Computed values

## ordered Ga0.2Al0.8As(11-20) (space group R3m), d_slab = 4.1 Å
PBE results
average nearest-neighbor distance: 2.418 Å
slab thickness between the outermost nuclei: 2.514 Å
min. internuclear distance: 2.414 Å

## TaWN2(11-20) (space group P3m1), d_slab = 6.1 Å
PBEsol results
average nearest-neighbor distance: 1.967 Å
slab thickness between the outermost nuclei: 4.931 Å
min. internuclear distance: 1.926 Å

## ZnGeN2 (zinc germanium nitride) (space group R-3m), (10-10) surface, d_slab = 5.1 Å
r2SCAN results
average nearest-neighbor distance: 1.921 Å
slab thickness between the outermost nuclei: 6.977 Å
min. internuclear distance: 1.872 Å

## ordered Sn0.5Si0.5O2(110) (space group I4_1/amd), d_slab = 9.3 Å
PBE results
average nearest-neighbor distance: 1.737 Å
slab thickness between the outermost nuclei: 8.958 Å
min. internuclear distance: 1.644 Å

## Ti2MoAl(110) (space group Fm-3m), d_slab = 4.4 Å
PBEsol results
average nearest-neighbor distance: 2.570 Å
slab thickness between the outermost nuclei: 2.291 Å
min. internuclear distance: 2.535 Å

## InAlNSb(11-20) (space group P3m1), d_slab = 5.8 Å
PBEsol results
average nearest-neighbor distance: 2.099 Å
slab thickness between the outermost nuclei: 4.959 Å
min. internuclear distance: 1.799 Å

## Rh, (110) film, about 13 Å thick, with Ag for the outermost Rh
PBEsol results
average nearest-neighbor distance: 2.649 Å
separation of the outermost nuclei along the surface normal: 12.31 Å
distance from a substituted site to the nearest host atom in the film: 2.775 Å

## Bi3AsSe6 (space group Cm), nanosheet, 1 ML
PBE+D3(BJ) results
average nearest-neighbor distance: 2.780 Å
separation of the outermost nuclei along the surface normal: 6.989 Å
lattice parameter a: 4.026 Å
b-axis length: 7.017 Å

## Ni2Cu3(10-11) (space group R-3m), d_slab = 6.5 Å
PBE results
average nearest-neighbor distance: 2.452 Å
slab thickness between the outermost nuclei: 5.657 Å
min. internuclear distance: 2.394 Å

## Fe2CoPd(110) (space group P4/mmm), d_slab = 3.9 Å
PBE results
average nearest-neighbor distance: 2.403 Å
slab thickness between the outermost nuclei: 1.957 Å
min. internuclear distance: 2.325 Å

## YTaO4 (yttrium tantalate) (space group I-4m2), (100) surface, d_slab = 8.0 Å
PBE results
average nearest-neighbor distance: 1.981 Å
slab thickness between the outermost nuclei: 6.922 Å
min. internuclear distance: 1.826 Å

## CsVBr3 (space group P63/mmc), (11-20) surface, 14.9 Å film
PBEsol results
remark: not the ground state
average nearest-neighbor distance: 2.785 Å
slab thickness between the outermost nuclei: 14.55 Å
min. internuclear distance: 2.553 Å

## Sc2InAl2N5 (space group C2/m), (100) surface, 4.4 Å film
PBEsol results
average nearest-neighbor distance: 1.949 Å
slab thickness between the outermost nuclei: 3.438 Å
min. internuclear distance: 1.864 Å

## CdIn4As4S(11-20) (space group R3m), d_slab = 6.5 Å
PBE results
average nearest-neighbor distance: 2.615 Å
slab thickness between the outermost nuclei: 4.915 Å
min. internuclear distance: 2.464 Å

## 2H-niobium disulphide, nanosheet, 2-layer slab
PBE+D3(BJ) results
average nearest-neighbor distance: 2.467 Å
separation of the outermost nuclei along the surface normal: 9.127 Å
average spacing between adjacent layers: 5.992 Å

## MoPb2 (space group P6222), (0001) surface, 5.0 Å film
PBEsol results
average nearest-neighbor distance: 2.767 Å
slab thickness between the outermost nuclei: 2.945 Å
min. internuclear distance: 2.103 Å

## BN (boron nitride) (space group F-43m), (110) surface, d_slab = 19.1 Å
PBEsol results
average nearest-neighbor distance: 1.541 Å
slab thickness between the outermost nuclei: 17.85 Å
min. internuclear distance: 1.454 Å

## WAl5(10-10) (space group P6_322), d_slab = 4.2 Å
LDA results
average nearest-neighbor distance: 2.605 Å
slab thickness between the outermost nuclei: 3.051 Å
min. internuclear distance: 2.569 Å

## B3 aluminium phosphide(110), d_slab = 7.8 Å
PBE results
average nearest-neighbor distance: 2.349 Å
slab thickness between the outermost nuclei: 6.234 Å
min. internuclear distance: 2.339 Å

## gamma-cuprous bromide(110) (space group F-43m), d_slab = 10.1 Å
PBE results
average nearest-neighbor distance: 2.423 Å
slab thickness between the outermost nuclei: 8.466 Å
min. internuclear distance: 2.387 Å

## Hf3CN2(010) (space group Immm), d_slab = 9.1 Å
PBE results
average nearest-neighbor distance: 2.190 Å
slab thickness between the outermost nuclei: 6.952 Å
min. internuclear distance: 2.096 Å

## SnGe3N2Br2, nanosheet
PBE results
average nearest-neighbor distance: 2.206 Å
separation of the outermost nuclei along the surface normal: 8.065 Å
lattice parameter a: 3.565 Å
b-axis length: 4.476 Å
average distance between each Sn atom and its closest neighbour: 2.225 Å
average distance between each Ge atom and its closest neighbour: 2.016 Å

## Sr3CrN3(0001) (space group P6_3/m), d_slab = 10.5 Å
PBE results
remark: doubtful
average nearest-neighbor distance: 2.113 Å
slab thickness between the outermost nuclei: 7.827 Å
min. internuclear distance: 1.725 Å

## MnP-type NiSi (space group Pnma), (001) surface, 8.3 Å film
PBEsol results
average nearest-neighbor distance: 2.258 Å
slab thickness between the outermost nuclei: 6.980 Å
min. internuclear distance: 2.229 Å

## NiAs-type vanadium phosphide(10-10) (space group P6_3/mmc), d_slab = 13.4 Å
PBEsol results
average nearest-neighbor distance: 2.337 Å
slab thickness between the outermost nuclei: 12.48 Å
min. internuclear distance: 2.282 Å

## zinc-blende InP (space group F-43m), (110) surface, 4.2 Å film
PBEsol results
average nearest-neighbor distance: 2.482 Å
slab thickness between the outermost nuclei: 2.559 Å
min. internuclear distance: 2.482 Å

## InI (indium(I) iodide) (space group Cmcm), nanosheet, 2-layer slab
rev-vdW-DF2 results
average nearest-neighbor distance: 3.237 Å
separation of the outermost nuclei along the surface normal: 10.07 Å
average spacing between adjacent layers: 6.353 Å

## FePd (iron palladium) (space group R-3m), (11-20) surface, d_slab = 9.5 Å
PBE results
average nearest-neighbor distance: 2.573 Å
slab thickness between the outermost nuclei: 8.144 Å
min. internuclear distance: 2.436 Å

## Pt2Mo-type VNi2(001), d_slab = 15.0 Å
PBEsol results
average nearest-neighbor distance: 2.478 Å
slab thickness between the outermost nuclei: 13.68 Å
min. internuclear distance: 2.473 Å

## InGaSSe (space group P3m1), nanosheet, 4-layer slab
PBE+D3(BJ) results
average nearest-neighbor distance: 2.509 Å
separation of the outermost nuclei along the surface normal: 29.27 Å
average spacing between adjacent layers: 8.040 Å

## α′-FeCo(110), d_slab = 4.0 Å
PBE results
average nearest-neighbor distance: 2.373 Å
slab thickness between the outermost nuclei: 2.024 Å
min. internuclear distance: 2.373 Å

## AuCuCd2Pb2(110) (space group F222), d_slab = 4.8 Å
PBE results
average nearest-neighbor distance: 2.718 Å
slab thickness between the outermost nuclei: 3.986 Å
min. internuclear distance: 2.640 Å